We ran DFT (r2SCAN) on ZrMoSb (I4/mmm) and found that its solar absorption efficiency of a flat surface is 52 %, its LSPR quality factor −ε′/ε″ (λ = 532 nm) is 0.00, its reflectivity R(λ = 532 nm) is 48 % and its visible light transmittance of a film 10 nm thick is 22 %. We ran DFT (PBE) on IrTiSc (#62) and found that its crystallographic density D_x is 8.59 g cm⁻³, its E_compound − E_competing phases is -35 meV per atom, its cohesive energy is 6.36 eV/atom and its Fermi-level density of states is 1.00 per eV per atom. We ran hybrid DFT (HSE06) on Bi2Ni2TiMg (#122) and found that its calculated smallest direct band-gap energy E_g,dir is 0.47 eV. When sulvanite VCu3S4 is calculated with r2SCAN+rVV10 (remark: without LO-TO splitting), the highest Γ-point phonon frequency is 451 cm-1. We ran r2SCAN+rVV10 with independent particles and HSE06's gap, at 1064 nm on NbNaTe2 (#160) (gap: HSE06, wavelength: 1064, thickness: 500) and found that its refractive index n at 1064 nm (below the direct band gap) is 4.67 and its double refraction at 1064 nm (if that is longer than the direct-gap wavelength) is 2.046. When LiZnSb (F-43m) is calculated with an optimally tuned hybrid (PBE-based), the tuned short-range exact-exchange mixing parameter is 22.0 % and the mean-square spread of the Wannier orbital chosen for optimal tuning is 5.17 Å². We ran DFT (PBEsol) on GaScSeS2 (#31) (temperature: 300) and found that its phonon thermal conductivity κ_ph in the best heat-conducting direction at 300 K (Boltzmann transport, PBEsol functional) is 9.34 W/m·K, its lowest directional lattice thermal conductivity at 300 K (PBEsol) is 2.53 W/m·K, its ratio of highest to lowest directional phonon thermal conductivity at 300 K calculated with PBEsol is 3.7, its average lattice thermal conductivity of the isotopically pure crystal at 300 K (BTE, PBEsol) is 5.73 W/m·K, its phonon ⟨Γ/ω⟩ at 300 K (PBEsol, BTE) is 1.3 % and its PBEsol BTE phonon MFP at 50% thermal conductivity accumulation at 300 K is 34.5 nm. When MoLi4O5 (#2) (compare: structure) is calculated with LDA against the same structure, the LDA energy above the lower-energy polymorph in the trial report is -11 meV per atom. We ran DFT (r2SCAN) on AlTcTi2 (#225) and found that its magnetic moment is 0.00 μ_B/atom. We ran DFT (r2SCAN) on Zn4AgCu (#216) and found that its E_form is 0.02 eV/atom. When AlIrLaSi (#63) is calculated with DFT (r2SCAN), the E_form is -0.95 eV/atom. We ran r2SCAN+D4 on 2H-WTe2 and found that its electron DOS mass is 1.74 mₑ, its smallest splitting between the lowest and next conduction bands near the conduction band minimum is 0.00 eV, its effective electron mass m_n* in the direction of lowest mass is 0.44 mₑ, its maximum directional electron effective mass is 0.57 mₑ, its energy of the next band above the CBM at the same k-point, relative to the CBM is 0.67 eV and its hole DOS mass is 1.13 mₑ. We ran DFT (r2SCAN) on Ca2LiNF2 (#71) and found that its volume per atom is 14.4 A^3/atom. We ran DFT (r2SCAN) on AlSeO3F (#143) and found that its magnetic moment is 0.00 μ_B/atom. We ran r2SCAN+rVV10 on Mg3TiO2N2 (Fmm2) and found that its crystallographic density D_x is 3.89 g cm⁻³ and its cohesive energy is 5.44 eV/atom. We ran DFT (r2SCAN) on MgLa2Si2Te2 (#164) and found that its E_form is -1.16 eV/atom. When OsLi2Si (#216) is calculated with DFT (r2SCAN), the E_form is -0.20 eV/atom. When La5DyAl2 (Pmmn) is calculated with DFT (r2SCAN) (remark: 4f moments left out; the magnetic order is undecided), the magnetic moment is 0.07 μ_B/atom. We ran DFT (PBEsol) on PdCa2Sr (#63) (wavelength: 532, thickness: 10) and found that its CIE 1976 colour parameter b* is 17, its chroma C* is 17, its solar absorption efficiency of a flat surface is 37 %, its visible light transmittance of a film 10 nm thick is 51 %, its bandwidth of hyperbolic dispersion is 0.00 eV and its absolute reflectance anisotropy between polarizations at 532 nm is 10 points. We ran r2SCAN, for the best-conducting or the mean polarisation on PtSi2 (#225) (remark: above a zero of ε1 at 1.68 eV that is too damped to count) and found that its lowest plasmon energy ħω_p (highest-conductivity or averaged polarization) is 21.07 eV. We ran DFT (r2SCAN) on Bi2Mn2Sr (#164) and found that its crystallographic density D_x is 6.79 g cm⁻³, its E_compound − E_competing phases is 12 meV per atom and its cohesive energy is 3.03 eV/atom. We ran DFT (r2SCAN) on NiNdAs2 (#129) and found that its E_form is -0.98 eV/atom. When β-Ga2Se3 (Cc) is calculated with DFT (r2SCAN), the crystallographic density D_x is 4.95 g cm⁻³, the E_compound − E_competing phases is -21 meV per atom and the cohesive energy is 3.36 eV/atom. In the lab, Ga2Se3 (phase not stated) shows a cohesive energy of 3.37 eV per atom (heats of formation). We ran r2SCAN+U on delafossite CoCuO2 (temperature: 300) and found that its largest principal value of the r2SCAN+U BTE lattice thermal conductivity tensor at 300 K is 121.03 W/m·K, its average lattice thermal conductivity of the isotopically pure crystal at 300 K (BTE, r2SCAN+U) is 121.44 W/m·K, its relative weight of four-phonon processes in the scattering of heat-conducting phonons at 300 K (r2SCAN+U Boltzmann transport) is 13 %, its mean free path at which the normalized cumulative κ_ph reaches 0.5 at 300 K in r²SCAN+U BTE calculations is 144.6 nm and its relative increase in r²SCAN+U κ_ph at T = 300 K with isotope scattering switched off is 2.6 %. When WTl2O4 (#5) is calculated with hybrid DFT (HSE06), the calculated band gap is 4.27 eV. We ran a calculation of effective masses (r2SCAN on HSE06's structure, without spin-orbit coupling) on SnHfO4 (#18) and found that its mean hole effective mass m_h* is 5.07 mₑ, its electron DOS mass is 0.40 mₑ, its effective electron mass m_n* in the direction of lowest mass is 0.40 mₑ, its maximum directional electron effective mass is 0.42 mₑ, its energy of the next band above the CBM at the same k-point, relative to the CBM is 1.73 eV and its hole DOS mass is 8.80 mₑ. When GaSi3P (#31) is calculated with DFT (r2SCAN), the high-frequency dielectric constant ε_∞ (r2SCAN) is 11.12. We ran DFT (r2SCAN) on MoSnO4 (#88) and found that its average electron effective mass is 0.97 mₑ. When Ta2OsPdSn2 (P-4m2) is calculated with hybrid DFT (HSE06), the calculated smallest direct band-gap energy E_g,dir is 1.47 eV. We ran DFT (PBEsol) on ThMgS3 (#63) and found that its E_form is -1.80 eV/atom. When MgCa2N (#166) is calculated with r2SCAN+rVV10, the minimum principal-axis plasma energy ħω_p,min is 0.87 eV, the solar absorption efficiency of a flat surface is 38 %, the LSPR quality factor −ε′/ε″ (λ = 1550 nm) is 5.80, the reflectivity R(λ = 1550 nm) is 74 %, the visible light transmittance of a film 10 nm thick is 46 % and the absolute reflectance anisotropy between polarizations at 1550 nm is 66 points. When BiLi (#62) is calculated with r2SCAN+rVV10, from the Fermi surface, the average Drude plasma frequency is 5.45 eV.